First-principles data

SiO2 on a 4H-SiC(11-20) substrate, Si atom (bonded to 4 C at 1.87 to 1.93 Å; 3.0 Å from the defect's centre; 3.8 Å into the 4H-SiC from the interface) at a Si vacancy (charge +1; spin moment 1 μB; 2.2 Å into the 4H-SiC from the interface) in a stack by PBEsol ΔSCF on HSE06 geometries (remark: atoms' shifts narrowly missed their lab check; one small model of the interface; includes a wider rearrangement of the stack; atoms move off their sites; the frozen core made Si's shifts 12% too large in test molecules) => initial-state term of ΔEB(Si 2p) relative to the same atom in the defect-free model 0.52 eV, ΔEB^final(Si 2p), screening term only, vs. the same atom without the defect -0.06 eV